single Na adatom on clean MgO(100); r²SCAN+rVV10; nearest-neighbor O distance at the saddle point of the minimum-barrier hop: 3.25 Å; transition-state height above the clean surface's topmost atom, for the lowest-barrier hop: 2.93 Å; Bader charge at the saddle point of the lowest-barrier hop: 0.19 e; abs(μ_spin) on the adatom (Hirshfeld, easiest-hop saddle): 0.68 Bohr magnetons